SrTiO3(100) with a Cu(100) overlayer by r2SCAN+rVV10 => shortest nearest-neighbour distance across the interface 2.05 Å, interface dipole Δ 0.599 eV
MgI2(0001) deposited on rhombohedral Al2O3(0001) by r2SCAN+rVV10 with HSE06 band edges => valence-band offset (MgI2 minus Al2O3) 0.632 eV, conduction-band offset (MgI2 minus Al2O3) -3.43 eV